| Formula | Symmetry | System | observed | Method | Remark | Result |
|---|---|---|---|---|---|---|
| vacancy-ordered double perovskite Rb2SnCl6 | Fm-3m | +3% uniaxial strain along [110] | - | DFT (r2SCAN) | doubtful | harmonic mean of the directional hole effective masses 1.589 m_e |
| BP | P-6m2 | - | BP (F-43m): bulk modulus 173 GPa | rVV10 | - | bulk modulus 68 GPa |